formula; case; method; remark; result
pristine Ru(0001); "reaction C6H13S* + H2 → HexSH + H* at a full inhibitor layer of hexanethiol (bound by HexSH → C6H13S* + ½ H2; 5.7 per nm²), in-plane cell area 1.57 nm²"; optB88-vdW//r2SCAN+rVV10; r2SCAN+rVV10 missed its lab check on layers' densities and losses; "reaction energy from the separated reactants to the adsorbed products 0.88 eV; ΔE, separated reactants → separated products 2.35 eV; net reaction energy with reactants and products at infinite separation and the surface annealed 2.22 eV; energy required to desorb the gaseous product 1.47 eV"
reaction Mo(CH2CHCH2)* + O* → Mo* + CH2CH(CH2)O* on Mo(321); -; optB88-vdW//rev-vdW-DF2; this method puts whole depositions too far uphill; surface reaction energy ΔE, each adsorbate in its own cell 1.62 eV